Task: estimate the HSE06 result for KTlS2 (potassium thallium sulfide) (#187).
Answer: density ρ 4.113 g/cm3, ⟨dNN⟩ 2.678 Å, unit-cell edge length a 5.086 Å, cell parameter along the c axis 5.543 Å and average K-site bond length (6 nearest neighbors) 3.405 Å

Q: What does PET-OMAD-S (machine-learned potential) give for Ti4AlGe (titanium aluminum germanide) (#97)?
A: The bulk modulus B0 is 112 GPa.

Task: estimate the PBEsol result for Ca2AuO2Br (#166) (ε_biax = -4.5% in the (0001) plane).
Answer: lowest zone-centre optic mode frequency (negative when imaginary) 72.19 1/cm, mean clamped-ion dielectric constant 4.703, orientationally averaged refractive index in the long-wavelength limit 2.169 and optical anisotropy Δn (ne − no) -0.109

Q: What does r2SCAN give for Rb2PdCdHgCl8 (Cm)?
A: The V/N is 28 Å3/atom.

Task: estimate the LDA result for Bi2N (bismuth nitride) (#141).
Answer: D(E) averaged from about 0.2 eV below to about 0.2 eV above EF 0.351 states/eV per atom

Q: What does r2SCAN give for NaLiAg2Sr2S4 (#8)?
A: The mean clamped-ion dielectric constant is 5.018 and the orientationally averaged refractive index in the long-wavelength limit is 2.240.

Task: estimate the PBEsol result for Pb2CdSnTe4 (lead cadmium tin telluride) (#160) (+2% strain applied along the [0001] axis).
Answer: energy difference ΔE with respect to the unstrained lattice 1.518 meV per atom and uniaxial tensile stress (negative in compression) 0.796 GPa

Q: What does r2SCAN+rVV10 give for ScSe (P63/mmc) (on the lattice of ScTe)?
A: The computed band gap is 0.0 eV.

Q: What does PET-OMAD-S (machine-learned potential) give for WGe5C6 (C222) (at 6 GPa)?
A: The lowest zone-centre optic mode frequency (negative when imaginary) is 135.4 1/cm.

Task: estimate the HSE12s result for intermetallic TaTiMo10 (#2).
Answer: V/N 16 Å3/atom

Q: What does vdW-DF2 give for HfPdNi2Ge2 (P4mm) (+2% biaxial strain in the (001) plane)?
A: The D(E) averaged from about 0.2 eV below to about 0.2 eV above EF is 0.932 states/eV per atom.

Q: What does r2SCAN give for BaHgSe2 (barium mercury selenide) (#38) (under uniaxial strain of +2% in the [100] direction, other dimensions fixed)?
A: The ⟨dNN⟩ is 2.750 Å, the shortest center-to-vertex distance in the Se coordination polyhedron is 2.481 Å and the longest Se bond length in the first coordination shell is 2.667 Å.

Q: What does PBEsol give for rock-salt InTe?
A: The D(E) averaged from about 0.4 eV below to about 0.4 eV above EF is 0.400 states/eV per atom.

Task: estimate the TPSS result for Mo2GaC MAX phase.
Answer: D(E) averaged from about 0.2 eV below to about 0.2 eV above EF 0.578 states/eV per atom and energy difference ΔE with respect to the R3m phase -0.17 meV per atom

Task: estimate the PET-OMat-S (machine-learned potential) result for intermetallic Zn2Ni3In (#166).
Answer: isotropic shear modulus μ (Hill approximation) 29.57 GPa, Young's modulus (Voigt–Reuss–Hill average) 81.06 GPa, elastic modulus C11 159.5 GPa, elastic modulus C12 100.8 GPa, elastic modulus C13 81.24 GPa and elastic modulus C33 117.4 GPa

Q: What does r2SCAN+rVV10 give for intermetallic Sc2Rh4ZnGa (#123) (remark: doubtful: it includes the strain energy of another functional's geometry)?
A: The heat of formation is -0.9 eV per atom.

Task: estimate the AM05 result for K2SeS (#186).
Answer: electron band mass 0.53 m₀

Q: What does PET-OMat-S (machine-learned potential) give for Ta5ZrCN2 (#156)?
A: The V/N is 14 Å3/atom.

Task: estimate the PET-OMat-S (machine-learned potential) result for Ca2AlSi3 (calcium aluminum silicide) (#44) (remark: without LO-TO splitting).
Answer: maximum zone-center phonon frequency (no LO-TO splitting) 443 1/cm

Q: What does PBEsol give for InGaAlN3 (P3m1)?
A: The computed minimum direct energy gap is 0.780 eV.

Task: estimate the HSE06 result for intermetallic LuCo4Ga (#216).
Answer: V/N 15 Å3/atom

Q: What does r2SCAN give for KAsS2 (#164)?
A: The electron band mass is 0.23 m₀.

Task: estimate the vdW-DF-C09 result for rutile GeO2 (#136) (+3% [001]/[110] shear strain).
Answer: lowest zone-centre optic mode frequency (negative when imaginary) 100.2 1/cm

Q: What does r2SCAN+rVV10 give for PbCu2O2 (lead copper oxide) (#141) (remark: doubtful)?
A: The reciprocal of the direction-averaged inverse hole effective mass is 0.951 m₀.

Q: What does HSE06 give for Ca6S5 (calcium sulfide) (#12)?
A: The V/N is 25 Å3/atom.

Task: estimate the r2SCAN result for MgSiPAs (#24).
Answer: unit-cell edge length a 5.779 Å, unit cell dimension b 5.854 Å, cell parameter along the c axis 10.44 Å, density ρ 2.977 g/cm3 and ⟨dNN⟩ 2.359 Å

Q: What does TPSS give for Ti2N (R-3m)?
A: The D(E) averaged from about 0.2 eV below to about 0.2 eV above EF is 0.836 states/eV per atom and the mean magnitude of the group velocity on the Fermi surface is 2.917 10⁵ m/s.

Q: What does ωB97X give for GaNbO4 (gallium niobium oxide) (#13)?
A: The computed band gap is 9.8 eV.

Task: estimate the PBEsol result for intermetallic WCo2Ga (#123).
Answer: D(E) averaged from about 0.4 eV below to about 0.4 eV above EF 0.627 states/eV per atom

Task: estimate the PBEsol result for HfNb2TaC4 (hafnium niobium tantalum carbide) (#47).
Answer: lowest zone-centre optic mode frequency (negative when imaginary) 124.2 1/cm, EPC constant λ 0.707 and average distance an electron travels between collisions at room temperature 4.664 nm

Task: estimate the r2SCAN result for intermetallic Hf2Pt2ZnHg (#12) (ε_biax = +0.8% in the (001) plane).
Answer: computed band gap 0.0 eV

Q: What does rVV10 give for Pb2CdO2I2 (#12)?
A: The bulk modulus B0 is 34 GPa.